Calculated properties

Task: estimate the HSE06 result for F on O's site next to Ti on Ga's site in β-Ga2O3 [C2/m] (charge +1, spin 1/2, on the O site with 3 Ga at a mean 1.91 Å and the Ga site with 6 O at a mean 2.00 Å, about C1 symmetry, nucleus: Ga with 4 O at 1.82 to 1.87 Å, 3.39 Å from the atom with the most spin).
Answer: e²qQ/h for ⁶⁹Ga 16.7 MHz, nuclear quadrupole coupling asymmetry η 0.62, atomic spin population (Voronoi partitioning) 0.002 electrons, s contribution to the site's PAW-sphere spin magnetisation 0.001 electrons and p-orbital spin population in the atom's PAW sphere 0.001 electrons

Task: estimate the HSE06 result for the Mn_Ga-Mg_Ga complex in α-gallium nitride (charge 0, spin 3/2, about Cs symmetry, nucleus: Ga with 4 N at 1.94 to 1.98 Å, 3.17 Å from the atom with the most spin, mean of 2 alike).
Answer: e²qQ/h for ⁶⁹Ga 8.96 MHz, nuclear quadrupole coupling asymmetry η 0.27, atomic spin population (Voronoi partitioning) 0.005 electrons, s contribution to the site's PAW-sphere spin magnetisation 0.002 electrons and p-orbital spin population in the atom's PAW sphere 0.002 electrons